Simulation summary

At the hybrid DFT (HSE06) level, a V_O–2H cluster near the SiO₂/4H-SiC(11-20) heterointerface (0.6 Å into the a-SiO₂ from interface 1) (remark: one site in one model; this method missed its lab check) shows an isotropic Si-29 hyperfine coupling of the atom with the most spin (charge state -1) of -665.2 MHz.